- Ag₃Au₃GaIn₂Y₃ in Imm2, #44: rev-vdW-DF2 (remark: doubtful: it includes the strain energy of another functional's geometry) formation energy -0.6 eV/atom
- AgCu₄Ni₃ in Pmm2, #25: optPBE-vdW formation energy 0.1 eV/atom